Simulation summary

Calculations on alpha-W with PBEsol + Boltzmann transport yield a λ_mfp at 295 K, from ρλ/ρe-ph of 15.7 nm and a current-weighted electron mean free path at 295 K of 17.6 nm.
Calculations on NiPdP in P-62m (r2SCAN structure) with r2SCAN + Boltzmann transport with a constant relaxation time (remark: this method missed its lab check on Hall coefficients for a constant mean free path; a component's sign depends on the scattering that is assumed) yield a normal Hall coefficient at 295 K (low field along a, negative for n-type conduction) of 1.78 ×10⁻¹⁰ m³/C, a RH (ordinary, B → 0, B ∥ c, T = 295 K, negative if electron-like) of -1.08 ×10⁻¹⁰ m³/C and a directionally averaged low-field Hall coefficient R0 at T = 295 K of 0.828 ×10⁻¹⁰ m³/C.
With r2SCAN, we obtain for a regular Si-Si bond near the interface of nitrided SiO2 on Si(001) (1.2 Å into the Si from interface 1, total charge +1, reaction: Si-H-Si → Si-Si + H on a nearby anion) (remark: one path at one site in one model; only H's modes are counted; not checked against measurements) a ZPE correction to the forward barrier (H) of -0.027 eV, a zero-point energy of the transition state minus that of the reactant state, with deuterium of -0.019 eV, a zero-point shift of the backward barrier, protium of -0.180 eV, a zero-point vibrational energy correction to the reverse activation barrier, deuterium isotope of -0.127 eV, a reaction-energy shift from zero-point motion for ¹H of 0.153 eV and a ΔZPE of reaction for D of 0.108 eV.
Calculations on the reaction C3H7Cl2Si* + H2O → C3H8Cl2Si + OH* at a full inhibitor layer of trichloro(propyl)silane (bound by Si(nPr)Cl3 → SiC3H7Cl2* + Cl*; 2.0 per nm²) on clean (111) surface of copper (at a gas pressure of 10 Pa, in a 1.48 nm² simulation cell) with transition-state theory on rev-vdW-DF2//r2SCAN+rVV10 (remark: r2SCAN+rVV10 missed its lab check on layers' densities and losses; includes a rearrangement of the surface) yield a log₁₀ of the net reaction rate per surface site (s⁻¹) at 150 °C, side reactions ignored of -9.0, a log₁₀ of the net reaction rate per surface site (s⁻¹) at 250 °C, side reactions ignored of -7.1, a log₁₀ of the net reaction rate per surface site (s⁻¹) at 350 °C, side reactions ignored of -5.8 and a log₁₀ of the net reaction rate per surface site (s⁻¹) at 450 °C, side reactions ignored of -4.8.
Calculations on the reaction OH* + imidazole → N2C3H3* + H2O on a-HfO2 (6.7 OH/nm²) (1.19 nm² of surface per supercell) with optB88-vdW//r2SCAN+rVV10 (remark: not checked against measurements; one patch of a glass that a learned potential made; other bonds change too) yield a ΔEr for non-interacting reactants going to non-interacting products of 1.02 eV and an E_des of the gaseous product of 1.82 eV.
With HSE06, we obtain for the (As_Si + N_i) complex in c-Si (charge +1, spin 1/2, about C1 symmetry, nucleus: N with 3 Si at 1.74 to 1.79 Å, part of the defect, 1.74 Å from the atom with the most spin) (remark: this charge is never the stable one) a ¹⁴N HFC principal value Aii (lowest in magnitude) of 6.23 MHz, a ¹⁴N principal hyperfine coupling constant (middle by magnitude) of 6.38 MHz, an A(¹⁴N) principal value (largest in magnitude) of 9.70 MHz and a core-polarization contribution to the ¹⁴N isotropic hyperfine coupling constant of -0.68 MHz.
With optB88-vdW//rev-vdW-DF2, we obtain for the gas-to-solid reaction forming one TiSi2(s) from TiBr4(g) and 2 Si2H6(g), with 2 SiBr2(g) and 6 H2(g) as by-products (remark: this method missed its lab check, putting depositions too far uphill) an electronic energy of reaction of 2.67 eV, a ΔrG at 200 °C, pi = 1 bar for every gas of -0.33 eV, a ΔrG at 300 °C, pi = 1 bar for every gas of -0.89 eV and a ΔrG at 400 °C, pi = 1 bar for every gas of -1.45 eV.
Calculations on an adlayer of iPr-dad on Ni-terminated δ-Ni2Si(100) (axes b < a < c) (1.57 nm² cell, iPr-dad: 1,4-diisopropyl-1,4-diazabutadiene) with r2SCAN+rVV10//rev-vdW-DF2 (remark: not checked against measurements) yield an average adsorption energy per adsorbate at a coverage of 0.6 nm⁻² (negative if bound) of -3.12 eV, an average adsorption energy per adsorbate at a coverage of 1.3 nm⁻² (negative if bound) of -3.07 eV and an average adsorption energy per adsorbate at a coverage of 2.5 nm⁻² (negative if bound) of -1.73 eV.
Calculations on Cl on C's site next to interstitial O in 4H-SiC in P63mc (4H polytype, charge +1, on the C site with 4 Si at 1.89 Å, atom: O with 2 Si at 1.64 Å, part of the defect) with PBEsol ΔSCF on r2SCAN geometries (remark: such values missed their lab check) yield an O 1s BE shift referenced to the oxygen-on-carbon defect with charge +2 of -3.04 eV.
With r2SCAN+rVV10, we obtain for the band of the antisymmetric Mo-O stretch of O bonded to Mo and Zn (one mode per cell) at the reacting site after the step O-H* + MoO2Cl2 → O-MoO2Cl* + HCl on hydroxylated wurtzite ZnO(0001), with 5.6 bridging OH per nm² (1.1 nm² cell) (remark: not checked against measurements; the slab has an unscreened polarization field; the product may have lower forms) an infrared intensity I⊥ (per cell, field perpendicular to the surface plane) of 0.6 km/mol.
With r2SCAN on r2SCAN+rVV10 geometries, we obtain for 2H-WSe2 (P63/mmc) with Nb on 3.12% of the W sites (5.0×10²⁰ cm⁻³) (bulk layered crystal, periodic array of neutral dopants, at the undoped r2SCAN+rVV10 lattice, no spin-orbit coupling) (remark: not checked against measurements) an rms hole–impurity matrix element times supercell volume at momentum transfer 0.95 Å⁻¹, 0.27 eV from the band edge of 32 eV Å³.
With HSE06 on r2SCAN geometries, we obtain for an In atom (bonded to 6 O; 3.31 Å from the defect) at an O vacancy holding one H (charge +1; as H on metal; the missing O was bonded to 2 In and 1 Zn; nearest metals Zn at 1.8 Å, In at 2.0 Å, In at 2.3 Å, In at 3.3 Å and Zn at 3.5 Å) in amorphous In-Ga-Zn-O (In:Ga:Zn = 2:1:3) (remark: such values missed their lab check, which had only other elements; a learned potential made the glass) a C_Q(¹¹⁵In) of -224 MHz.
Calculations on an O vacancy with added 2 H near the interface of HfO2 on Si(001) (0.3 Å into the amorphous HfO2 from interface 1, the upper (001) face of Si against HfO2) with r2SCAN (remark: one site in one model; the defect moves or rebonds away from this site; a nearby site is lower; the passivant doesn't stay bonded at the defect; its depth differs with its charge; not checked against measurements) yield a binding energy (positive if bound) relative to 2 free H atoms (Fermi level at the VBM of Si) of 5.95 eV.
With HSE06, we obtain for N on O's site next to a vacancy of O in rutile GeO2 in P42/mnm (charge +2, spin 1/2, about C2v symmetry, nucleus: Ge with 5 O at 1.85 to 1.87 Å and 1 N at 2.11 Å, 2.11 Å from the atom with the most spin) (remark: the isotropic part lacks core polarization) a smallest-magnitude principal value of the ⁷³Ge hyperfine tensor of 6.31 MHz, a ⁷³Ge A-tensor principal component (second largest in magnitude) of 6.38 MHz and a largest-magnitude principal value of the ⁷³Ge hyperfine tensor of 7.19 MHz.
With CCSD(T)//ωB97X-D3(BJ), we obtain for the gas-phase dissociative ionization e⁻ + SiH(OMe) → SiH + OCH3⁺ (rearranged) + 2 e⁻ (remark: not checked against measurements) a thermodynamic threshold energy at 0 K of 11.82 eV.
Calculations on the gas-phase dissociative electron attachment e⁻ + CoCl(OH) → Co(OH)⁻ + Cl with ωB97M-V//ωB97X-D3(BJ) (remark: not checked against measurements) yield a thermodynamic threshold energy at 0 K of 3.36 eV.
Calculations on a pair of neutral N and Rb atoms in vacuum (collision treated classically, repulsive wall only, lowest state found, as a function of relative translational energy) with scalar-relativistic CCSD(T) (remark: not checked against measurements) yield a σMT(E = 100 eV) of 2.58 Å², a σMT(E = 300 eV) of 1.52 Å², a σMT(E = 1000 eV) of 0.703 Å² and a σMT(E = 3000 eV) of 0.307 Å².
With harmonic transition-state theory on optB88-vdW//rev-vdW-DF2, we obtain for BN(CH3)2* → N(CH3)2* + B* on Mo(321) (remark: the same calculation in rev-vdW-DF2 missed its lab check on barriers) a log10 k_fwd (s⁻¹) at 200 °C of 1.4, a log10 k_fwd (s⁻¹) at 300 °C of 3.5, a log10 k_fwd (s⁻¹) at 400 °C of 5.0 and a common logarithm of the rate constant of the back reaction in s⁻¹ per site, at 300 °C and unit coverages of 3.4.
With a collision-limit estimate on ωB97M(2)//PBE0-D3(BJ) with Lindemann falloff, we obtain for the gas-phase reaction Al(N(CH3)2)2Cl → Al(N(CH3)2)Cl + N(CH3)2 (remark: not checked against measurements) a log k upper limit (base 10, k in s⁻¹) at 300 °C and 100 Pa N2 of -15.0.
Calculations on the reaction BH2OC(CH3)(CHC(CH3)(O))* → acac* + BH2* on Ru(10-15) (acac: acetylacetonate) with RPBE//rev-vdW-DF2 (remark: not checked against measurements) yield a ΔE of reaction with adsorbates at infinite separation of -0.58 eV.
Calculations on an isolated pair of neutral Au and Bi atoms (lowest electronic state found, relative to the separate atoms) with scalar-relativistic PBE0 (remark: not checked against measurements) yield an interaction energy at a separation of 1 Å of 410.5 eV and an interaction energy at a separation of 1.1 Å of 263.8 eV.
Calculations on an O vacancy in amorphous In-Ga-Zn oxide (In:Ga:Zn = 10:1:1) (mean over 5 sites with 3 In around the O site, Fermi level at the conduction band minimum, against ½O2) with HSE06 (remark: a learned potential made the glass; not checked against measurements) yield a formation energy in charge state +2 of 2.50 eV.
Calculations on the (Al_Hf + F_O) complex in ordered Hf0.5Zr0.5O2 in Pc (ferroelectric orthorhombic phase with alternating (001) planes of Hf and Zr, q = 0, at the O site neighboring 2 Hf at 2.04–2.13 Å and 1 Zr at 2.17 Å) with r2SCAN (remark: such values missed their lab check) yield an initial-state ΔBE(O 1s) vs. defect-free crystal (single atom at r = 2.0 Å from defect center) of -0.16 eV, an initial-state ΔBE(O 1s) vs. defect-free crystal (single atom at r = 2.2 Å from defect center) of -0.19 eV, an initial-state ΔBE(O 1s) vs. defect-free crystal (single atom at r = 2.3 Å from defect center) of -0.24 eV, an initial-state ΔBE(O 1s) vs. defect-free crystal (single atom at r = 2.5 Å from defect center) of -0.30 eV, an initial-state ΔBE(O 1s) vs. defect-free crystal (single atom at r = 2.7 Å from defect center) of -0.57 eV and an initial-state O 1s ΔBE referenced to the defect-free host (1 atom, distance to defect center 2.9 Å, algebraic minimum over 2 nonequivalent sites at that distance) of -0.06 eV.
With r2SCAN+rVV10, we obtain for a free-standing (101) film of 4 cation layers cut from polar orthorhombic (Pca21) ZrO2 (polar axis c, with 3 H2O taken up on each face and 1 × (H⁺ taken off on the positive face and H⁺ added on the negative face) per 37 Å² cell) (remark: the same calculation in HSE06 missed its lab check; sensitive to the arrangement of H; the k-mesh can miss a band edge) an ionization energy from the bulk VBM at the positive polar surface of 5.56 eV and an ionisation potential from the bulk valence band maximum at the negatively polarised face of 5.91 eV.
With HSE06, we obtain for interstitial H in BN in F-43m (in its lowest form at each charge) (remark: a charge isn't stable at this strain; not checked against measurements) an ε(0/-1) − E_VBM at ΔV/V = -1.5% (hydrostatic) of 3.935 eV and a (0/-1) transition level above the valence band maximum under -2% biaxial (001) in-plane strain, for the lowest-energy orientation of 3.815 eV.
Calculations on gaseous TeO3 (name: tellurium trioxide) with ωB97M-V//ωB97X-D3(BJ) yield an AEA of 3.93 eV.
Calculations on the fourth transition state in the aqueous cleavage of the Ge-N bond of Ge(OH)3-NH2 (a cluster model of the oxidised surface of a nitride of Ge) by OH⁻ (3 further explicit waters, etchant at 1 mol/L, associative path; at this point: Ge-N breaks) with ωB97M-V/SMD//B3LYP-D4 yield a Wiberg bond index (WBI) for the Ge-N bond to the departing group of 0.21, an intrinsic atomic orbital partial charge on the central germanium atom of 1.67 e and an IAO charge on the leaving N of -0.81 e.
With r2SCAN + T-matrix and Boltzmann transport, we obtain for Sc_Mg in rocksalt MgO (net charge +1 per defect, number density 1 x 10^20/cm^3, scattering by free charge carriers excluded) (remark: this method missed its lab check on dopants that give free carriers) a lattice thermal conductivity κL at 300 K in the mass-only approximation for defect scattering of 48.9 W/m-K.
With r2SCAN, we obtain for a Zn atom (bonded to 4 O; 3.76 Å from the defect) at interstitial H (charge +1; as a hydroxyl; nearest metals Ga at 2.2 Å, Zn at 2.3 Å, Zn at 2.4 Å, In at 3.1 Å and Ga at 3.1 Å) in low-density a-InGaZnO4 model with ρ = 4.75 g·cm⁻³ (remark: such values missed their lab check; a learned potential made the glass; includes a lasting rearrangement of the glass) a ⁶⁷Zn C_Q of 42.6 MHz and a η (EFG) of 0.85.
With r2SCAN+rVV10, we obtain for a 5-atom Sb cluster on monolayer MoS2 (lowest heaped or upright form) a smallest Sb-Sb separation within the cluster of 2.81 Å, a shortest adsorbate–S(surface) distance of 3.42 Å, a Σq_Bader over the cluster atoms of 0.21 e, a net Hirshfeld spin moment of the cluster of 0.8 Bohr magnetons and a binding energy of the cluster to the surface, relative to the free cluster in the same frozen geometry (positive if bound) of 0.75 eV.
Calculations on tetrakis(dimethylamido)molybdenum adsorbed on a-TiO2 (4.1 OH/nm²) (at a gas pressure of 10 Pa, in a 1.46 nm² simulation cell) with transition-state theory on optB88-vdW//r2SCAN+rVV10 (remark: not checked against measurements; an electron probably moves on adsorption; one patch of a glass that a learned potential made) yield a log10 of the equilibrium fractional coverage of the molecular (non-dissociated) precursor state at 250 °C, ignoring its reactions of 0.0.
Calculations on gaseous Ti(OiPr)⁺ (triplet, cation of: isopropoxotitanium) with r2SCAN-D4//ωB97X-D3(BJ) (remark: the singlet is spin-contaminated, so the true gap is probably about twice this) yield a S–T gap E_singlet − E_triplet (without ZPVE) of 0.46 eV.